| crystal | symmetry | system | functional | lowest optical phonon at the zone centre (negative if imaginary) [cm⁻¹] |
|---|---|---|---|---|
| CuPt-ordered Ga₂PAs | - | +1.5% uniaxial deformation along [11-20] | GFN1-xTB (tight binding) | 58.29 |
| AlBAs2 | R3m | on the lattice of GaBAs2 | r2SCAN meta-GGA | 94.51 |